formula; symmetry; case; theory; remark; ΔE_sub [eV]
Pt-In compound Pt₂In₃; P-3m1; point defect Ge_Pt, 1 out of 12; rMS-RPBEl; doubtful: it includes the strain energy of another functional's geometry; 2.51